First-principles data

Calculations on an O atom (bonded to 2 In, 1 Ga and 1 Zn; 2.97 Å from the defect) at interstitial H (charge -1; as H on metal; nearest metals Zn at 1.7 Å, Zn at 1.8 Å, In at 3.1 Å, In at 3.4 Å and Zn at 3.7 Å) in reduced-density amorphous InGaZnO$_{4}$ (ρ = 5.24 g cm⁻³) with LAK on r²SCAN geometries (remark: such values missed their lab check; a learned potential made the glass; the structure isn't a minimum in HSE06; usually not the lowest form at this charge; includes a lasting rearrangement of the glass) yield a ¹⁷O quadrupolar coupling constant C_Q of 2.63 MHz.